[RPBE] Si impurity at the Σ9 (221)[1-10] symmetric tilt grain boundary in face-centered cubic Rh, area per solute atom of 0.87 nm² (remark: the same calculation in r2SCAN missed its lab check): segregation energy from a substitutional site in bulk Rh (negative if bound) (most stable site) = -0.54 eV